Calculated properties

Crystal  Theory  W-C bond length in the transition state (breaking bond) [Å]  TS C···H distance (bond formation) [Å]  Rigid-slab imaginary frequency at the first-order saddle point, given as a positive number [cm-1]  Total net Bader charge of the adsorbed species in the TS geometry [e]  ΔZPE‡ (forward) [eV]
step in which adsorbed WO(CH3)F3 and adsorbed H react to give adsorbed WOF3 and adsorbed CH4 on W(110)  rev-vdW-DF2  2.30  1.43  825  -1.57  0.02